transition-state theory on rev-vdW-DF2 gives an isolated Mn atom adsorbed on a bare, distorted cubic TaN(100) slab (remark: the same calculation in r2SCAN+rVV10 missed its lab check on barriers; a soft, vacancy-free slab, unlike the real crystal; the prefactor is assumed, and may be tenfold off) a hopping rate per path in the second easiest direction at 25 °C of 91000 s⁻¹, a hopping rate per path in the second easiest direction at 100 °C of 2.8e+06 s⁻¹, a hopping rate per path in the second easiest direction at 250 °C of 1.4e+08 s⁻¹ and a hopping rate per path in the second easiest direction at 400 °C of 1.2e+09 s⁻¹.
transition-state theory on PBEsol gives a single Mo adatom on the Cu(100) surface whose outermost layer is one-quarter Cr (remark: not checked against measurements; the search for paths was incomplete; a lower route may have been missed; a saddle lies slightly off the traced path; functionals disagree on its spin; the added element's arrangement is assumed) a hopping rate per path in the second easiest direction at 25 °C of 8.3e-15 s⁻¹, a hopping rate per path in the second easiest direction at 100 °C of 2e-09 s⁻¹, a hopping rate per path in the second easiest direction at 250 °C of 0.0029 s⁻¹ and a hopping rate per path in the second easiest direction at 400 °C of 7.4 s⁻¹.
transition-state theory on rev-vdW-DF2 with r2SCAN+rVV10's prefactor gives an isolated F atom adsorbed on the bare (10-10) facet of wurtzite ZnO (remark: the same calculation in r2SCAN+rVV10 missed its lab check on barriers) a hopping rate per path in the second easiest direction at 25 °C of 1.1e-16 s⁻¹, a hopping rate per path in the second easiest direction at 100 °C of 6.7e-11 s⁻¹, a hopping rate per path in the second easiest direction at 250 °C of 0.00026 s⁻¹ and a hopping rate per path in the second easiest direction at 400 °C of 1.2 s⁻¹.
transition-state theory on HSE06//r2SCAN+rVV10 with r2SCAN+rVV10's prefactor predicts that a single Mg adatom on clean AlN(10-10) (remark: the same calculation in r2SCAN+rVV10 missed its lab check on barriers) has a hopping rate per path in the second easiest direction at 25 °C of 0.061 s⁻¹, a hopping rate per path in the second easiest direction at 100 °C of 55 s⁻¹, a hopping rate per path in the second easiest direction at 250 °C of 130000 s⁻¹ and a hopping rate per path in the second easiest direction at 400 °C of 9.9e+06 s⁻¹.
transition-state theory on RPBE with PBEsol's prefactor predicts that a single Mn atom adsorbed on Ir(110) (remark: the same calculation in r2SCAN+rVV10 missed its lab check on barriers) has a hopping rate per path in the second easiest direction at 25 °C of 2.9e-07 s⁻¹, a hopping rate per path in the second easiest direction at 100 °C of 0.0020 s⁻¹, a hopping rate per path in the second easiest direction at 250 °C of 46 s⁻¹ and a hopping rate per path in the second easiest direction at 400 °C of 12000 s⁻¹.
transition-state theory on RPBE with r2SCAN+rVV10's prefactor predicts that a single Mn atom adsorbed on Al(110) (remark: the same calculation in r2SCAN+rVV10 missed its lab check on barriers; the adatom is metastable, as it's lower once it enters or rearranges the surface) has a hopping rate per path in the second easiest direction at 25 °C of 7e-09 s⁻¹, a hopping rate per path in the second easiest direction at 100 °C of 0.00011 s⁻¹, a hopping rate per path in the second easiest direction at 250 °C of 6.6 s⁻¹ and a hopping rate per path in the second easiest direction at 400 °C of 2900 s⁻¹.
transition-state theory on r2SCAN+rVV10 with PBEsol's prefactor gives a single Au atom adsorbed on Mo(100) (remark: this method missed its lab check on barriers; the slab's magnetism may be an artefact) a hopping rate per path in the second easiest direction at 25 °C of 1800 s⁻¹, a hopping rate per path in the second easiest direction at 100 °C of 110000 s⁻¹, a hopping rate per path in the second easiest direction at 250 °C of 1.2e+07 s⁻¹ and a hopping rate per path in the second easiest direction at 400 °C of 1.7e+08 s⁻¹.